DFT results

HSE06 on r2SCAN+rVV10 geometries gives Cr-doped antipolar orthorhombic Pbca ZrO2 with 12.5% Cr on the cation sites and 3.12% charge-compensating O vacancies on the O sites (cell and ions relaxed to zero stress, single Zr28Cr4O62 SQS cell) (remark: not checked against measurements) a highest occupied electronic level measured from that of the polar Pca2_1 structure, with energies lined up at the anions of -0.20 eV and a conduction band edge relative to that of the polar Pca21 phase, with levels aligned at the anions of 0.18 eV.

HSE06 on r2SCAN+rVV10 geometries predicts that P42/nmc tetragonal ZrO2, Sb on 18.8% of cation sites, compensating O vacancies on 4.69% of O sites (cell and ions relaxed to zero stress, single Zr26Sb6O61 SQS cell) (remark: not checked against measurements; the tetragonal cell is distorted, and is tetragonal only on average) has a highest occupied electronic level measured from that of the polar Pca2_1 structure, with energies lined up at the anions of -0.14 eV and a conduction band edge relative to that of the polar Pca21 phase, with levels aligned at the anions of 0.48 eV.

HSE06 on r2SCAN+rVV10 geometries gives Dy-doped antipolar orthorhombic Pbca ZrO2 with 6.25% Dy on the cation sites and 1.56% charge-compensating O vacancies on the O sites (cell and ions relaxed to zero stress, single Zr30Dy2O63 SQS cell) (remark: not checked against measurements; 4f levels left out) a highest occupied electronic level measured from that of the polar Pca2_1 structure, with energies lined up at the anions of -0.10 eV and a conduction band edge relative to that of the polar Pca21 phase, with levels aligned at the anions of -0.01 eV.

HSE06 on r2SCAN+rVV10 geometries gives antipolar orthorhombic (Pbca) HfO2 with Gd on 12.5% of the cation sites and compensating vacancies on 3.12% of the O sites (stress-free, one quasi-random Hf28Gd4O62 cell) (remark: not checked against measurements; 4f levels left out) a highest occupied electronic level measured from that of the polar Pca2_1 structure, with energies lined up at the anions of -0.06 eV and a conduction band edge relative to that of the polar Pca21 phase, with levels aligned at the anions of -0.03 eV.

HSE06 on r2SCAN+rVV10 geometries predicts that antipolar orthorhombic Pbca Hf0.5Zr0.5O2 with cation fractions of 3.12% lutetium and 3.12% tantalum (cell and ions relaxed to zero stress, single Hf15Zr15LuTaO64 SQS cell) (remark: not checked against measurements) has a highest occupied electronic level measured from that of the polar Pca2_1 structure, with energies lined up at the anions of -0.13 eV and a conduction band edge relative to that of the polar Pca21 phase, with levels aligned at the anions of -0.10 eV.

HSE06 on r2SCAN+rVV10 geometries predicts that monoclinic (P21/c) HfO2 with Al on 12.5% of the cation sites and compensating vacancies on 3.12% of the O sites, with the dopants filling adjacent cation planes in turn, normal to the polar phase's a axis (no external stress, supercell composition Hf28Al4O62) (remark: not checked against measurements) has a highest occupied electronic level measured from that of the polar Pca2_1 structure, with energies lined up at the anions of 0.12 eV and a conduction band edge relative to that of the polar Pca21 phase, with levels aligned at the anions of -0.05 eV.

HSE06 on r2SCAN+rVV10 geometries predicts that tetragonal (P42/nmc) ZrO2 with Yb on 18.8% of the cation sites and compensating vacancies on 4.69% of the O sites (stress-free, one quasi-random Zr26Yb6O61 cell) (remark: not checked against measurements; the polar phase is strongly distorted; nearer to cubic than to tetragonal; 4f levels left out) has a highest occupied electronic level measured from that of the polar Pca2_1 structure, with energies lined up at the anions of 0.02 eV and a conduction band edge relative to that of the polar Pca21 phase, with levels aligned at the anions of 0.30 eV.

HSE06 on r2SCAN+rVV10 geometries predicts that P42/nmc tetragonal HfO2, Be on 3.12% of cation sites, compensating O vacancies on 1.56% of O sites (cell and ions relaxed to zero stress, single Hf31BeO63 SQS cell) (remark: not checked against measurements; the tetragonal cell is distorted, and is tetragonal only on average) has a highest occupied electronic level measured from that of the polar Pca2_1 structure, with energies lined up at the anions of -0.12 eV and a conduction band edge relative to that of the polar Pca21 phase, with levels aligned at the anions of 0.62 eV.

HSE06 on r2SCAN+rVV10 geometries gives Pbca HfO2 doped with 6.25% Si on the cation sublattice plus 1.56% uncompensated vacancies on the O sublattice (cell and ions relaxed to zero stress, single Hf30Si2O63 SQS cell) (remark: not checked against measurements) a highest occupied electronic level measured from that of the polar Pca2_1 structure, with energies lined up at the anions of -1.17 eV and a conduction band edge relative to that of the polar Pca21 phase, with levels aligned at the anions of -0.30 eV.

HSE06 on r2SCAN+rVV10 geometries gives Sn-doped monoclinic Hf0.5Zr0.5O2 (P21/c) with 6.25% of cation sites doped and uncompensated O vacancies on 3.12% of O sites (cell and ions relaxed to zero stress, single Hf15Zr15Sn2O62 SQS cell) (remark: not checked against measurements) a highest occupied electronic level measured from that of the polar Pca2_1 structure, with energies lined up at the anions of -0.17 eV and a conduction band edge relative to that of the polar Pca21 phase, with levels aligned at the anions of 0.16 eV.

HSE06 on r2SCAN+rVV10 geometries predicts that monoclinic (P21/c) ZrO2 with In on 12.5% of the cation sites and compensating vacancies on 3.12% of the O sites (stress-free, one quasi-random Zr28In4O62 cell) (remark: not checked against measurements) has a highest occupied electronic level measured from that of the polar Pca2_1 structure, with energies lined up at the anions of -0.02 eV and a conduction band edge relative to that of the polar Pca21 phase, with levels aligned at the anions of 0.10 eV.

HSE06 on r2SCAN+rVV10 geometries gives tetragonal (P42/nmc) Hf0.5Zr0.5O2 with Y on 6.25% of the cation sites, Gd on 6.25% of the cation sites and compensating vacancies on 3.12% of the O sites (stress-free, one quasi-random Hf14Zr14Y2Gd2O62 cell) (remark: not checked against measurements; the tetragonal cell is distorted, and is tetragonal only on average; nearer to cubic than to tetragonal; 4f levels left out) a highest occupied electronic level measured from that of the polar Pca2_1 structure, with energies lined up at the anions of -0.02 eV and a conduction band edge relative to that of the polar Pca21 phase, with levels aligned at the anions of 0.34 eV.

HSE06 on r2SCAN+rVV10 geometries gives Lu/Ta co-doped tetragonal HfO2 (P42/nmc) with 12.5% Lu and 12.5% Ta on the cation sites (cell and ions relaxed to zero stress, single Hf24Lu4Ta4O64 SQS cell) (remark: not checked against measurements) a highest occupied electronic level measured from that of the polar Pca2_1 structure, with energies lined up at the anions of -0.10 eV and a conduction band edge relative to that of the polar Pca21 phase, with levels aligned at the anions of 0.08 eV.

HSE06 on r2SCAN+rVV10 geometries gives Sr-doped antipolar orthorhombic Pbca Hf0.5Zr0.5O2 with 6.25% Sr on the cation sites and 3.12% charge-compensating O vacancies on the O sites (cell and ions relaxed to zero stress, single Hf15Zr15Sr2O62 SQS cell) (remark: not checked against measurements) a highest occupied electronic level measured from that of the polar Pca2_1 structure, with energies lined up at the anions of -0.11 eV and a conduction band edge relative to that of the polar Pca21 phase, with levels aligned at the anions of 0.25 eV.

HSE06 on r2SCAN+rVV10 geometries predicts that antipolar orthorhombic (Pbca) ZrO2 with Ga on 6.25% of the cation sites and Nb on 6.25% of the cation sites (stress-free, one quasi-random Zr28Ga2Nb2O64 cell) (remark: not checked against measurements) has a highest occupied electronic level measured from that of the polar Pca2_1 structure, with energies lined up at the anions of -0.08 eV and a conduction band edge relative to that of the polar Pca21 phase, with levels aligned at the anions of -0.12 eV.

HSE06 on r2SCAN+rVV10 geometries gives Pbca HfO2 doped with 3.12% Sn on the cation sublattice plus 3.12% uncompensated vacancies on the O sublattice (cell and ions relaxed to zero stress, single Hf31SnO62 SQS cell) (remark: not checked against measurements) a highest occupied electronic level measured from that of the polar Pca2_1 structure, with energies lined up at the anions of 0.05 eV and a conduction band edge relative to that of the polar Pca21 phase, with levels aligned at the anions of -0.01 eV.

HSE06 on r2SCAN+rVV10 geometries gives antipolar orthorhombic Hf0.5Zr0.5O2 (Pbca) with 12.5 cat.% La, 6.25 cat.% Si and charge-compensating oxygen vacancies (3.12% of O sites) (cell and ions relaxed to zero stress, single Hf13Zr13La4Si2O62 SQS cell) (remark: not checked against measurements) a highest occupied electronic level measured from that of the polar Pca2_1 structure, with energies lined up at the anions of -0.16 eV and a conduction band edge relative to that of the polar Pca21 phase, with levels aligned at the anions of -0.10 eV.

HSE06 on r2SCAN+rVV10 geometries gives monoclinic ZrO2 (P21/c) alloyed with Ce at 9.38% of the metal sites (cell and ions relaxed to zero stress, single Zr29Ce3O64 SQS cell) (remark: not checked against measurements) a highest occupied electronic level measured from that of the polar Pca2_1 structure, with energies lined up at the anions of -0.03 eV and a conduction band edge relative to that of the polar Pca21 phase, with levels aligned at the anions of 0.10 eV.

HSE06 on r2SCAN+rVV10 geometries predicts that In/Ta co-doped tetragonal Hf0.5Zr0.5O2 (P42/nmc) with 6.25% In and 6.25% Ta on the cation sites (cell and ions relaxed to zero stress, single Hf14Zr14In2Ta2O64 SQS cell) (remark: not checked against measurements) has a highest occupied electronic level measured from that of the polar Pca2_1 structure, with energies lined up at the anions of -0.13 eV and a conduction band edge relative to that of the polar Pca21 phase, with levels aligned at the anions of -0.03 eV.

HSE06 on r2SCAN+rVV10 geometries predicts that P42/nmc tetragonal ZrO2, Gd on 6.25% of cation sites, compensating O vacancies on 1.56% of O sites (cell and ions relaxed to zero stress, single Zr30Gd2O63 SQS cell) (remark: not checked against measurements; 4f levels left out) has a highest occupied electronic level measured from that of the polar Pca2_1 structure, with energies lined up at the anions of -0.14 eV and a conduction band edge relative to that of the polar Pca21 phase, with levels aligned at the anions of 0.46 eV.

HSE06 on r2SCAN+rVV10 geometries predicts that monoclinic ZrO2 (P21/c) alloyed with C at 3.12% of the metal sites (cell and ions relaxed to zero stress, single Zr31CO64 SQS cell) (remark: not checked against measurements) has a highest occupied electronic level measured from that of the polar Pca2_1 structure, with energies lined up at the anions of 0.03 eV and a conduction band edge relative to that of the polar Pca21 phase, with levels aligned at the anions of -0.01 eV.

HSE06 on r2SCAN+rVV10 geometries gives HfO2:Sn (non-polar orthorhombic, Pbcn) with Sn at 6.25% of cation sites and 3.12% uncompensated vacancies on the O sites (cell and ions relaxed to zero stress, single Hf30Sn2O62 SQS cell) (remark: not checked against measurements) a highest occupied electronic level measured from that of the polar Pca2_1 structure, with energies lined up at the anions of -0.24 eV and a conduction band edge relative to that of the polar Pca21 phase, with levels aligned at the anions of 0.43 eV.

HSE06 on r2SCAN+rVV10 geometries gives t-phase HfO2 (P42/nmc) doped with 6.25% Ta (cation-site basis) and 3.12% N (anion-site basis) (cell and ions relaxed to zero stress, single Hf30Ta2O62N2 SQS cell) (remark: not checked against measurements; the tetragonal cell is distorted, and is tetragonal only on average) a highest occupied electronic level measured from that of the polar Pca2_1 structure, with energies lined up at the anions of -0.17 eV and a conduction band edge relative to that of the polar Pca21 phase, with levels aligned at the anions of 0.17 eV.

HSE06 on r2SCAN+rVV10 geometries predicts that Cd-doped antipolar orthorhombic Pbca Hf0.5Zr0.5O2 with 9.38% Cd on the cation sites and 4.69% charge-compensating O vacancies on the O sites (cell and ions relaxed to zero stress, single Zr15Hf14Cd3O61 SQS cell) (remark: not checked against measurements; the polar phase is strongly distorted; a more distorted form of the stress-free polar phase is lower) has a highest occupied electronic level measured from that of the polar Pca2_1 structure, with energies lined up at the anions of -0.05 eV and a conduction band edge relative to that of the polar Pca21 phase, with levels aligned at the anions of -0.18 eV.